Simulation summary

Crystal & Symmetry & Theory & Calculated energy band gap [eV] \\
\hline
BaSr$_{2}$F$_{7}$ & C2/m & r2SCAN & 1.6 \\
ZnH$_{2}$C$_{4}$O$_{4}$ & C2/c & HSE06 & 4.7 \\